Computed values

At the PBE+D4 level, As2 Mg4 O9 in P-3c1 (-3.6% biaxial strain in the (0001) plane) (remark: doubtful) shows a hole mass (harmonic mean over directions) of 1.764 m_e.
According to DFT-HSE06, a two-dimensional structure of Se4 Sn1 Zr1 (+3% biaxial strain in its plane) has an ionization energy of 6.56 eV.
According to DFT-r2SCAN, Al2 Cu3 Ru3 in R-3m has a volume of 12.8 Å³/atom.
According to DFT-PBE, PtNiTe2 in P-3m1 (+0.75% uniaxial strain along [1-100]) has a theoretical band gap of 0.00 eV.
At the DFT-PBEsol level, MoSi2-type AlAu2 in I4/mmm shows a lowest optical phonon at the zone centre (negative if imaginary) of 92.53 cm⁻¹.
According to HSE06@PBE, Ge1 N4 Si2 in Cc (-2.4% uniaxial strain along [010], other dimensions held) has a theoretical band gap of 4.96 eV.
At the DFT-PBEsol level, Ge1 O8 Si2 Sn1 in P2/m (+1.5% biaxial strain in the (001) plane, other dimensions held) shows a hole mass (harmonic mean over directions) of 1.344 m_e, an energy relative to the unstrained cell of 7.361 meV/atom and a mean in-plane stress, positive in tension of 8.615 GPa.
At the B3LYP level, Au1 Na1 Te1 in P63/mmc (-0.5% uniaxial strain along [0001]) shows a theoretical smallest direct gap of 0.588 eV.
At the DFT-PBE level, Cd1 Te2 Zn1 in P3m1 shows a volume of 32.8 Å³/atom.
According to PET-OMat-S (machine-learned potential), Ge1 Li4 Se6 Si1 in Cm has a volume of 24.0 Å³/atom.
According to HSE06@PBE, a two-dimensional structure of I1 P1 Zr1 (remark: doubtful) has an electron affinity of 4.30 eV.
According to HSE06@PBE, LaTaN2F2 in Cmc21 has a theoretical band gap of 3.81 eV.